According to HISS, CrB-type vanadium monoboride (uniaxial strain ε = -1.6% along [010]) has a minimum optical phonon frequency ω_min at the Γ point (imaginary modes negative) of 245.1 cm^-1. According to N12, AlIn₂BAs₄ (Amm2) has a minimum optical phonon frequency ω_min at the Γ point (imaginary modes negative) of 46.27 cm^-1.